{"compound": "low-density amorphous structure of InGaZnO4 at 5.24 grams per cubic centimetre", "system": "Zn atom (bonded to 3 O and 1 H; to 4 O without the defect; 1.76 Å from the defect) at an O vacancy holding one H (charge -1; as H on metal; the missing O was bonded to 1 In, 1 Ga and 1 Zn; nearest metals Ga at 1.8 Å, Zn at 2.1 Å, In at 2.3 Å, Zn at 2.9 Å and Zn at 3.2 Å)", "method": "HSE06 on r2SCAN geometries", "remark": "such values missed their lab check; a learned potential made the glass; it may ionize in a larger cell; metals trap two of the electrons, and in HSE06 such forms are almost never as stable as charge +1", "quadrupole coupling C_Q of ⁶⁷Zn [MHz]": 24.7}